Calculated properties

a-SiOCN (11 at.% H, Si40O40N18C10H14 supercell), reaction Si-C + HCl → Si-Cl + H-C of one molecule with one Si-C bond, at one 1.88 Å bond picked as typical, with the attacked Si bonded to 2 O, 1 N and 1 C, and the leaving C to 4 Si at angles of 105°, 111° and 122° to the bond, with the molecule beside it, before it reacts by r2SCAN+rVV10 (remark: the glass is a bond-switching model) -> distance from the attacked Si to the leaving C 1.88 Å, distance from the attacked Si to the molecule's Cl 5.42 Å, distance from the molecule's Cl to the transferred H 1.32 Å, distance from the leaving C to the transferred H 5.90 Å
porous OSG low-k dielectric (SiCOH) with Si:CH3 = 3:2 (represented by Si27C18O45H54), reaction Si-CH3 + HBr → Si-Br + CH4 of one molecule with one Si-CH3 bond, at one 1.84 Å bond picked for a low transition state, with the attacked Si bonded to 3 O and 1 C, and the leaving C to 3 H and 1 Si at angles of 111°, 111° and 112° to the bond, with the molecule beside it, before it reacts by r2SCAN+rVV10 (remark: the glass is a bond-switching model) -> distance from the attacked Si to the leaving C 1.84 Å, distance from the attacked Si to the molecule's Br 4.69 Å, distance from the molecule's Br to the transferred H 1.44 Å, distance from the leaving C to the transferred H 5.71 Å
hydrogenated amorphous silicon carbide (a-SiC:H, 42 at.% H, Si40C44H60 cell), reaction Si-C + HCl → Si-Cl + H-C of one molecule with one Si-C bond, at one 1.89 Å bond picked for a low product, with the attacked Si bonded to 4 C, and the leaving C to 1 H and 3 Si at angles of 84°, 113° and 116° to the bond, with the molecule beside it, before it reacts by r2SCAN+rVV10 (remark: the glass is a bond-switching model) -> distance from the attacked Si to the leaving C 1.89 Å, distance from the attacked Si to the molecule's Cl 5.85 Å, distance from the molecule's Cl to the transferred H 1.32 Å, distance from the leaving C to the transferred H 7.05 Å